Computed values

| crystal | space group | method | remark | result |
|---|---|---|---|---|
| A15 V3As | - | r2SCAN meta-GGA | - | resistivity at 300 K of a square wire 8 nm wide in r2SCAN, with any correction for spin-orbit coupling 99.9 μΩ cm; Drude lifetime of the electrons at 300 K in r2SCAN, with any correction for spin-orbit coupling 12.6 fs; phonon-limited resistivity at 77 K by Ziman's formula 5.45 μΩ cm; plasma energy in r2SCAN, with any correction for spin-orbit coupling 2.27 eV; rise of the phonon-limited resistivity with temperature at 300 K in r2SCAN, with any correction for spin-orbit coupling 0.409 % per K; ratio of the highest to the lowest resistivity by direction in r2SCAN, with any correction for spin-orbit coupling 1.00 |
| orthorhombic Tb-Rh-Ga compound Tb2Rh4Ga3 | Cmce, orthorhombic | a learned potential, Reuss's bound at 300 K, on a structure that the potential relaxed and DFT didn't | - | Reuss bulk modulus at 300 K by a learned potential 139.7 GPa |
| tetragonal Zr-Pt compound Zr9Pt11 | I4/m, tetragonal | r²SCAN, for the best-conducting or the mean polarisation | above a zero of ε1 at 1.66 eV that is too damped to count | energy of the lowest plasmon for the best-conducting or the mean polarisation 13.11 eV |
| NaCa3Si2N5 | C2/c | DD-r²SCANH | - | excess of the least direct gap over the band gap by DD-r2SCANH 0.00 eV |
| orthorhombic calcium molybdenum oxide Ca3Mo2O7 | Cmc21, orthorhombic | derived from displacements and Berry phases for the dielectric response (r²SCAN) | - | mean frequency of the polar vibrations 286 cm⁻¹ |
| orthorhombic Sr-Cu-Zn compound Sr3Cu4Zn4 | Immm, orthorhombic | r2SCAN meta-GGA | - | theoretical band gap 0.00 eV |
| orthorhombic Ba-Ag-Au compound Ba3Ag3Au2 | Cmcm, orthorhombic | r2SCAN meta-GGA | - | bulk modulus 32 GPa |
| trigonal Mg-Ag compound Mg7Ag2 | P-3m1, trigonal | r2SCAN meta-GGA | - | volume 20.2 Å³/atom |